With TASK on r²SCAN geometries, we obtain for GaP (F-43m) with a substitutional silicon concentration of 1.5×10²¹ cm⁻³ (6.25% of the phosphorus sublattice) (periodic dopants in the neutral charge state, lattice vectors of the r2SCAN-relaxed undoped host, spin-orbit effects omitted) (remark: not checked against measurements) a rigid-band Fermi energy measured downward from the valence band edge of the dopant-free host at matched hole density of 0.356 eV and a rigid-band density of states at the Fermi level of the undoped host at the same hole concentration of 6.9e+21 per eV per cm³. With LAK on r²SCAN geometries, we obtain for InAlP2 (P-4m2) with Mg on 12.5% of the In sites (1.4×10²¹ cm⁻³) (ordered alloy, periodic array of neutral dopants, at the undoped r2SCAN lattice, no spin-orbit coupling) (remark: not checked against measurements) an εv − εF of 0.248 eV and a height of the conduction-band minimum (CBM) above the Fermi energy of 2.620 eV. Calculations on GaSb (F-43m) with a substitutional silicon concentration of 1.1×10²¹ cm⁻³ (6.25% of the antimony sublattice) (regular array of uncharged dopant atoms, r2SCAN+rVV10-optimized cell of the undoped host, spin-orbit effects omitted) with r2SCAN (remark: not checked against measurements) yield an εv − εF of 0.380 eV and a height of the conduction-band minimum (CBM) above the Fermi energy of 0.889 eV. With TASK on r²SCAN geometries, we obtain for F-43m ZnTe containing 5.6×10²⁰ cm⁻³ of Cu_Zn defects (3.12% of Zn sites) (regular array of uncharged dopant atoms, r2SCAN+rVV10-optimized cell of the undoped host, spin-orbit effects omitted) (remark: not checked against measurements) an εv − εF for the undoped host with a jellium background at matched hole concentration of 0.164 eV. Calculations on InSb (F-43m) with Cd on 6.25% of the In sites (9.0×10²⁰ cm⁻³) (periodic array of neutral dopants, at the undoped r2SCAN+rVV10 lattice, no spin-orbit coupling) with LAK on r²SCAN geometries (remark: not checked against measurements) yield an εv − εF of 0.288 eV and a height of the conduction-band minimum (CBM) above the Fermi energy of 0.643 eV. Calculations on F-43m InP containing 6.1×10²⁰ cm⁻³ of Ca_In defects (3.12% of In sites) (regular array of uncharged dopant atoms, r2SCAN+rVV10-optimized cell of the undoped host, spin-orbit effects omitted) with TASK on r²SCAN geometries (remark: not checked against measurements) yield an εv − εF for the undoped host with a jellium background at matched hole concentration of 0.182 eV. Calculations on F-43m GaSb containing 5.5×10²⁰ cm⁻³ of C_Sb defects (3.12% of Sb sites) (regular array of uncharged dopant atoms, r2SCAN+rVV10-optimized cell of the undoped host, spin-orbit effects omitted) with TASK on r²SCAN geometries (remark: not checked against measurements) yield an εv − εF of 0.243 eV. With TASK on r²SCAN+rVV10 geometries, we obtain for 2H-MoTe2 (P63/mmc) with V on 4.17% of the Mo sites (5.4×10²⁰ cm⁻³) (bulk layered crystal, periodic array of neutral dopants, at the undoped r2SCAN+rVV10 lattice, no spin-orbit coupling) (remark: not checked against measurements; the sampled k-points may miss some valleys) an εv − εF of 0.093 eV and a height of the conduction-band minimum (CBM) above the Fermi energy of 1.141 eV. With r2SCAN, we obtain for the P-4m2 phase of GaAlAs2 in which beryllium substitutes for 12.5% of the gallium atoms (1.4×10²¹ dopants per cm³) (chemically ordered alloy, periodic neutral impurities, r2SCAN lattice of the undoped host, spin-orbit coupling neglected) (remark: not checked against measurements) a rigid-band Fermi energy measured downward from the valence band edge of the dopant-free host at matched hole density of 0.287 eV and a rigid-band density of states at the Fermi level of the undoped host at the same hole concentration of 7.6e+21 per eV per cm³. With r2SCAN, we obtain for heavily cadmium-doped germanium (Fd-3m, 3.12% of sites substituted, 1.4×10²¹ cm⁻³) (periodic dopants in the neutral charge state, undoped r2SCAN lattice vectors, spin-orbit effects omitted, bottom of the conduction band taken at L) (remark: not checked against measurements) an εv − εF for the undoped host with a jellium background at matched hole concentration of 0.723 eV. With LAK on r²SCAN geometries, we obtain for F-43m SiGe containing 7.3×10²⁰ cm⁻³ of Be_Si defects (3.12% of Si sites) (chemically ordered alloy, periodic neutral impurities, r2SCAN lattice of the undoped host, spin-orbit coupling neglected) (remark: not checked against measurements) an εv − εF for the undoped host with a jellium background at matched hole concentration of 0.439 eV. With r2SCAN, we obtain for GaSb (F-43m) with Mg on 3.12% of the Ga sites (5.5×10²⁰ cm⁻³) (periodic array of neutral dopants, at the undoped r2SCAN+rVV10 lattice, no spin-orbit coupling) (remark: not checked against measurements) an εv − εF of 0.241 eV and a height of the conduction-band minimum (CBM) above the Fermi energy of 0.771 eV. With LAK on r²SCAN geometries, we obtain for Si3Ge (space group P-4m2) in which B replaces 1.04% of the Si atoms (3.8×10²⁰ cm⁻³) (ordered alloy, q = 0 dopants in a periodic supercell, 4 Si first neighbours, undoped-host r2SCAN lattice parameters, -42m site symmetry, scalar-relativistic) (remark: not checked against measurements; another form is close in energy, and other methods may prefer it) an εv − εF for the undoped host with a jellium background at matched hole concentration of 0.182 eV. With HSE06 on r²SCAN geometries, we obtain for heavily beryllium-doped silicon (Fd-3m, 3.12% of sites substituted, 1.5×10²¹ cm⁻³) (periodic dopants in the neutral charge state, lattice vectors of the r2SCAN-relaxed undoped host, spin-orbit effects omitted) (remark: not checked against measurements; the Fermi level is uncertain) an εv − εF of 0.674 eV and a height of the conduction-band minimum (CBM) above the Fermi energy of 1.614 eV. With r2SCAN, we obtain for BAs (F-43m) with a substitutional cadmium concentration of 1.1×10²¹ cm⁻³ (3.12% of the boron sublattice) (periodic dopants in the neutral charge state, lattice vectors of the r2SCAN-relaxed undoped host, spin-orbit effects omitted) (remark: not checked against measurements) an εv − εF for the undoped host with a jellium background at matched hole concentration of 0.390 eV. Calculations on AlSb (F-43m) with a substitutional silicon concentration of 1.1×10²¹ cm⁻³ (6.25% of the antimony sublattice) (regular array of uncharged dopant atoms, r2SCAN+rVV10-optimized cell of the undoped host, spin-orbit effects omitted) with LAK on r²SCAN geometries (remark: not checked against measurements) yield an εv − εF of 0.274 eV and a height of the conduction-band minimum (CBM) above the Fermi energy of 1.879 eV.